First-principles data

compound  symmetry  system  method  remark  result
rutile TiO<sub>2</sub>  -  substitutional erbium on the titanium site (Er<sub>Ti</sub>)  hybrid DFT (HSE06)  not checked against measurements  most positive stable charge state 1 e; lowest stable charge state q -1 e
rhombohedral GeTe  -  substitutional iodine on the tellurium site (I<sub>Te</sub>)  r2SCAN+rVV10 with HSE06 band edges  a further charge may be stable; this method missed its lab check  most positive stable charge state 1 e; lowest stable charge state q 0.00 e
zinc-blende GeSi  F-43m  In on Si's site  hybrid DFT (HSE06)  a further charge may be stable; not checked against measurements  most positive stable charge state 0.00 e; lowest stable charge state q -1 e
alpha-Ga2O3  R-3c  H on O's site  DD-RSH-CAM  this method missed its lab check  most positive stable charge state 1 e; lowest stable charge state q 0.00 e
cubic AlAs  -  palladium interstitial (Pd<sub>i</sub>)  hybrid DFT (HSE06)  a lower state may be missing; a further charge may be stable; this method missed its lab check  most positive stable charge state 1 e; lowest stable charge state q 0.00 e
zinc-blende boron monophosphide  F4̄3m, no. 216  zinc substituting for boron  hybrid DFT (HSE06)  a further charge may be stable; not checked against measurements  most positive stable charge state 0.00 e; lowest stable charge state q -1 e
α-As2Te3  C2/m  Na on As's site, on the 4i site with 3 Te neighbours at a mean 2.66 Å  DD-RSH-CAM  a lower state may be missing; a further charge may be stable; this method missed its lab check  most positive stable charge state 0.00 e; lowest stable charge state q -2 e
anosovite-type Ta<sub>3</sub>N<sub>5</sub>  -  silicon interstitial (Si<sub>i</sub>)  r2SCAN with HSE06 band edges  a further charge may be stable; a lower state may be missing  most positive stable charge state 4 e; lowest stable charge state q 0.00 e
rutile MgF2  P42/mnm  N on F's site  hybrid DFT (HSE06)  a further charge may be stable  most positive stable charge state 3 e; lowest stable charge state q -2 e
Zr adatom on freestanding monolayer 1T-ZrS<sub>2</sub>  -  -  hybrid DFT (HSE06)  a further charge may be stable  maximum stable charge state 2 e; minimum stable defect charge q<sub>min</sub> -1 e
GeSi3  P-4m2  vanadium (V, which isn't a vacancy) on Si's site, an ordered alloy, on the 2g site with 2 Si + 2 Ge neighbours at a mean 2.38 Å  r2SCAN with HSE06 band edges  this method missed its lab check  most positive stable charge state 0.00 e; lowest stable charge state q -1 e
3R-MoS2  R3m  interstitial W  hybrid DFT (HSE06)  a lower state may be missing; a further charge may be stable; this method missed its lab check  most positive stable charge state 2 e; lowest stable charge state q 0.00 e
zinc-blende InP  F-43m  Li on In's site  hybrid DFT (HSE06)  a further charge may be stable  most positive stable charge state 0.00 e; lowest stable charge state q -2 e
rhombohedral Bi<sub>2</sub>Te<sub>3</sub>  R-3m, rhombohedral  substitutional chlorine on the tellurium site (Cl<sub>Te</sub>), 3a site, CN = 6 (Bi), d<sub>avg</sub> = 3.27 Å  hybrid DFT (HSE06)  this method missed its lab check  most positive stable charge state 1 e; lowest stable charge state q 0.00 e
ferroelectric LiTaO<sub>3</sub>  R3c, rhombohedral  substitutional aluminum on the lithium site (Al<sub>Li</sub>)  DD-RSH-CAM  a further charge may be stable  most positive stable charge state 2 e; lowest stable charge state q 0.00 e
ferroelectric orthorhombic HfO<sub>2</sub>  -  carbon interstitial (C<sub>i</sub>)  DD-RSH-CAM  a lower state may be missing; this method missed its lab check  most positive stable charge state 4 e; lowest stable charge state q -2 e